Calculated properties

r2SCAN+rVV10 gives a full inhibitor layer of octylphosphonic acid (bound by OctPO3H2 → PC8H18O3* + ½ H2) on clean (100)-oriented TiN surface (1.78 nm² surface unit cell, packing density 5.0 molecules/nm²) (remark: its electronic state is in doubt; the layer may not be full) a vacuum level relative to the Fermi level, E_vac − E_F of 3.12 eV.